GGA-PBE predicts that wurtzite BN (11-20) (3.8-Å-thick slab) (remark: doubtful: it includes the strain energy of another functional's geometry) has a surface energy per unit area of 2.7 J/m^2.
GGA-PBE predicts that β-Si₃N₄ has a calculated largest E_g near the Fermi energy of 4.164 eV and a calculated HOMO-LUMO energy gap ΔE_HL of 4.164 eV. As measured, Si3N4 (amorphous) has a band gap of 5.0 eV (298 K).
WC predicts that the (001) surface of rock-salt ScN (space group Fm-3m) (6.8 Å film) has an ionization potential of 3.5 eV.
GGA-PBE predicts that a bismuth-on-sulfur substitution (site 3 of 5) in Cd₃Zn₃S₅Se (space group P3m1, no. 156) (1 of 15 replaced) (remark: doubtful: the moment doesn't fit the electron count, so bands are partly filled on this k-mesh) has a M_tot per cell of 0.750 μ_B and a largest on-site spin moment of 0.498 μ_B.